[PBEsol] VRu3 (Pm-3m): compression modulus = 307 GPa
[Boltzmann transport at a constant relaxation time (r²SCAN's bands fitted to HSE06's, with spin-orbit coupling)] trigonal ZrMoTe2S2 (#164), temperature: 300, bands: hse06, doping: 20: CRTA Seebeck coefficient α at a p-type carrier density of 10²⁰ cm⁻³ and 300 K = 1 μV K⁻¹, inertial (conductivity) effective mass at room temperature with 10²⁰ holes/cm³ = 1.64 m0, Nv*K* for holes (p = 10²⁰ cm⁻³, T = 300 K) = 0.7
[r²SCAN, Reuss's bound at 300 K] tetragonal PbCeN (#129): r2SCAN Reuss-averaged bulk modulus at room temperature = 50.8 GPa
[r²SCAN with independent particles and HSE06's gap, at long wavelengths] ZnTaNbO6 (P1), gap: HSE06, wavelength: 589, thickness: 500: independent-particle refractive index in the long-wavelength limit = 2.02, IPA birefringence Δn(0) in the static limit = 0.217
[r2SCAN] monoclinic Ba5B4O10F2 (#15): magnetic moment per atom = 0.0 μB per atom
[anisotropic Eliashberg theory in r²SCAN] hexagonal HfZrN2 (#194): superconducting transition temperature from anisotropic Eliashberg theory with the r2SCAN functional = 0.0 K
[r²SCAN+D4] hexagonal LiSe (#194): density = 3.72 g/cc, signed distance to the hull of all other phases (positive above) = 81 meV atom⁻¹, density of states at the Fermi level = 0.32 per eV per atom
[HSE06] Li2BaGaAlO2N2 (P2/m), temperature: 300: phonon thermal conductivity along c at room temperature from Boltzmann transport calculations with the HSE06 hybrid functional = 3.21 W m⁻¹ K⁻¹
[HSE06+D3] hexagonal PF3 (#186): calculated electronic band gap = 7.3 eV
[r²SCAN, with HSE06's ε∞] monoclinic Gd2Si2O7 (#12): highest optical phonon frequency for q → 0 including the nonanalytic term = 1129 cm-1
[HSEsol, of the electrons alone, at long wavelengths] cadmoselite (CdSe): n_max − n_min = 0.021, refractive index = 2.476; vs measured: size of the birefringence = 0.019 (single crystal, positive uniaxial), refractive index = 2.55 (wurtzite, at 860 nm)
[r²SCAN+rVV10] trigonal Ba3Sr3Ag4Te14 (#147): magnetic moment per atom = 0.0 μB per atom